First-principles data

Q: What does HSE06 give for Cs2Zn2AsP [P-6m2]?
A: The strong-absorption onset (α = 10 μm⁻¹) is 2.019 eV, the reflectance at 589 nm is 28.05 %, the index of refraction n for 589 nm light is 3.148, the imaginary refractive index (589 nm) is 0.543, the index of refraction n for 193 nm light is 1.646 and the imaginary refractive index (193 nm) is 1.464.

Task: estimate the HSE06 result for HfTaTi2O8 [C2/m] (+3% biaxial strain in the (001) plane).
Answer: largest local spin magnetic moment μ$_{spin}$ 0.464 Bohr magnetons

Task: estimate the PBEsol+SOC result for CaMoF$_6$ [Fm-3m].
Answer: density of electronic states g(E) within roughly 0.2 eV on either side of the Fermi level 0.889 states/eV per atom, largest local spin magnetic moment μ$_{spin}$ 1.675 Bohr magnetons and largest absolute orbital contribution to an atom's magnetic moment 0.299 Bohr magnetons

Task: estimate the HSE06 result for ordered Mg$_2$Sn$_{0.5}$Si$_{0.5}$O$_4$ [P3m1].
Answer: calculated lowest direct bandgap 4.788 eV

Task: estimate the BEEF-vdW result for MoNiAg$_2$Al$_6$ [Amm2] (at 6 GPa).
Answer: density of electronic states g(E) within roughly 0.2 eV on either side of the Fermi level 0.315 states/eV per atom

Q: What does GFN1-xTB (tight binding) give for TaW7 [C2/m] (+1.6% uniaxial strain along [100])?
A: The strain energy E$_s$ is 6.288 meV/atom and the σ (uniaxial, tension positive) is 7.260 GPa.

Q: What does HISS give for manganese(II) fluoride (MnF$_2$) [I4/mmm]?
A: The net magnetization is 0.00 μ_B/atom.

Task: estimate the PBEsol result for ordered TiCuGe$_{0.5}$Si$_{0.5}$Sb [P-4m2].
Answer: lowest ω$_{opt}$(Γ) (< 0 if imaginary) 84.32 cm-1

Task: estimate the rVV10 result for CB$_4$Cl$_6$O [R3m].
Answer: calculated lowest direct bandgap 3.999 eV

Q: What does GW (G0W0@r2SCAN) give for PbGe4O9 [C2] (+3.6% uniaxial strain along [100], other dimensions held)?
A: The calculated E$_{gap}$ is 5.31 eV.

Task: estimate the r²SCAN result for beta-aluminum titanate [Cmcm] (-1% uniaxial strain along [001]).
Answer: volume 10.1 Å3/atom

Q: What does LDA give for Al$_2$SSe$_2$ [Cc] (-0.5% uniaxial strain along [001])?
A: The calculated lowest direct bandgap is 2.579 eV.

Q: What does r²SCAN give for ZrMnRh2 [P4/mmm]?
A: The density of electronic states g(E) within roughly 0.4 eV on either side of the Fermi level is 0.305 states/eV per atom and the largest local spin magnetic moment μ$_{spin}$ is 4.050 Bohr magnetons.

Task: estimate the rev-vdW-DF2 result for VSnPtSe$_6$ [P3m1].
Answer: lattice parameter along the a axis 3.721 angstrom, lattice constant c 16.91 angstrom, ρ$_{calc}$ 6.871 g/cm³ and average distance from each atom to its closest neighbor 2.596 angstrom

Q: What does PBEsol give for a 2D sheet of Ge$_3$S$_4$Se$_2$?
A: The electron affinity (EA) is 5.68 eV.

Q: What does LAK give for ZrRuSi [P4/nmm] (remark: doubtful: it includes the strain energy of another functional's geometry)?
A: The heat of formation is -0.82 eV atom⁻¹.

Q: What does LDA give for SnSi$_3$CGe$_3$ [P3m1]?
A: The density of electronic states g(E) within roughly 0.2 eV on either side of the Fermi level is 0.060 states/eV per atom.

Task: estimate the HSE06 result for Zn6S2Te3Se [P1] (at 1 GPa).
Answer: distance from sulfur to the furthest atom in its first coordination sphere 2.398 angstrom and volumetric strain -1.669 %

Task: estimate the MACE-MPA-0 (machine-learned potential) result for SrHg$_2$Ga$_2$ [P4/nmm].
Answer: polycrystalline shear modulus in the Voigt-Reuss-Hill approximation 8.37 GPa, isotropic Young's modulus in the Voigt–Reuss–Hill (VRH) scheme 23.39 GPa, elastic stiffness constant C$_{11}$ 53.16 GPa, elastic stiffness constant C$_{12}$ 24.28 GPa, elastic stiffness constant C$_{13}$ 33.78 GPa and elastic stiffness constant C$_{33}$ 57.62 GPa

Q: What does HSE06 give for Cs$_2$SnCl$_2$At$_2$ [I4/mmm]?
A: The calculated lowest direct bandgap is 2.125 eV and the hole effective mass (harmonic mean over directions) is 0.339 m_e.

Task: estimate the LC-ωPBE result for AsTe$_2$ [C2/m] (remark: doubtful: the k-points may have missed a band edge, or a crossing of bands).
Answer: calculated lowest direct bandgap 6.082 eV

Task: estimate the PBEsol+SOC result for Ba$_6$Re$_2$N$_6$O [R-3] (remark: doubtful).
Answer: density of electronic states g(E) within roughly 0.4 eV on either side of the Fermi level 0.543 states/eV per atom and largest local spin magnetic moment μ$_{spin}$ 0.004 Bohr magnetons

Task: estimate the HSE06 result for CSi$_5$ [R32].
Answer: calculated E$_{gap}$ 0.78 eV

Task: estimate the MACE-MPA-0 (machine-learned potential) result for ZrCo$_5$Al$_2$ [R-3m].
Answer: lowest ω$_{opt}$(Γ) (< 0 if imaginary) 101.2 cm-1